Computed values

r2SCAN run on cubic Cu (No. 225), under [111] uniaxial compressive stress (remark: past the first instability in r2SCAN) finished: compressive Cauchy stress at a compressive strain of 14% = 29.3 GPa, compressive Cauchy stress at a compressive strain of 16% = 30.0 GPa, compressive Cauchy stress at a compressive strain of 18% = 29.4 GPa, compressive Cauchy stress at a compressive strain of 20% = 27.1 GPa
LAK run on tetragonal CaCoSi (No. 129), DFT-r2SCAN optimised crystal structure (remark: without dispersion, so weakly bound layers or chains may lie too far apart) finished: ballistic conductance per unit area across the (001) plane = 0.481 ×10¹⁵ S/m², ballistic conductance per unit area across the (100) plane = 0.392 ×10¹⁵ S/m², ballistic conductance per unit area across the (110) plane = 0.433 ×10¹⁵ S/m², ballistic conductance per unit area across the (101) plane = 0.438 ×10¹⁵ S/m², ballistic conductance per unit area across the (111) plane = 0.444 ×10¹⁵ S/m²
rev-vdW-DF2 run on Mo((CH3)3CN)(N(CH3)2)2 adsorbed on Si-terminated Mo3Si(110) finished: smallest bond length between Mo of the adsorbate and Si of the surface = 2.44 Å, shortest bond between an Mo atom of the adsorbate and an Mo atom of the surface = 3.04 Å, smallest bond length between N of the adsorbate and Si of the surface = 1.88 Å, C-C bond length of the adsorbed species = 1.54 Å, max. Mo-N bond length (adsorbate) = 2.25 Å, max. C-N bond length (adsorbate) = 1.48 Å
optB88-vdW//rev-vdW-DF2 run on CH3CH2C on N-terminated ε-TaN(10-11) (remark: the same calculation in rev-vdW-DF2 missed its lab check) finished: formation energy with CH4(g) and H2(g) as reference states = 1.22 eV